First-principles data

When a (100)-oriented ordered In₀.₂Ga₀.₈As surface [Imm2] (d_slab = 4.1 Å) is calculated with PBE, the theoretical smallest direct gap is 1.622 eV. When In0.2Ga0.8As (alloy, F-43m) is measured, the band gap is 1.13 eV (film, 300 K, direct, epitaxial single crystal on (100) GaAs, n = 1e17 to 1e18 cm-3, electroreflectance). When the (10-10) surface of SnPb2SeTe2 [P-3m1] (7.7 Å film) is calculated with HSE06, the electron affinity is 4.1 eV. We ran LDA on the (0001) surface of hcp Ag [P63/mmc] (14.1 Å film) and found that its work function is 4.9 eV. In experiments on Ag (Fm-3m), the work function is 4.26 eV (flagged relatively uncertain, photoemission). When a (10-10)-oriented OZn surface (d_slab = 11.4 Å) is calculated with PBE, the mean distance to the nearest neighbour is 1.943 Å, the distance between the film's outermost nuclei is 9.461 Å and the shortest distance between two atoms is 1.865 Å. When a (100)-oriented ordered Zr₀.₅Ti₀.₅O₂ surface [Pmma] (d_slab = 3.9 Å) is calculated with r²SCAN, the mean distance to the nearest neighbour is 1.901 Å, the distance between the film's outermost nuclei is 2.466 Å and the shortest distance between two atoms is 1.763 Å. When a (010)-oriented ordered Sn₀.₂₅Ge₀.₇₅Te surface [Cm] (d_slab = 8.4 Å) is calculated with PBEsol, the surface energy is 0.3 J/m2. When a (001)-oriented rock-salt LaSb surface (d_slab = 16.4 Å) is calculated with PBEsol, the surface energy is 0.6 J/m2. We ran PBEsol on a (111)-oriented Ir₃Mo surface [Pm-3m] (d_slab = 8.9 Å) and found that its work function is 5.4 eV.